LAK predicts that L11 CuPt (space group R-3m) has a formation energy from the elements of -0.22 eV per atom. GGA-PBE gives HgPbTe$_{2}$ (space group P$\bar{4}$m2, No. 115) (remark: doubtful: the gap is so narrow that the bands may be crossed or inverted) a calculated bandgap energy of 0.04 eV.